At the r²SCAN+rVV10 level, a neutral N interstitial in Cr2NbMoN4 [P3m1] (32-atom cell) (remark: doubtful) shows a spin polarisation near the Fermi level of 11.55 % and a largest spin moment on one atom of 2.386 μB.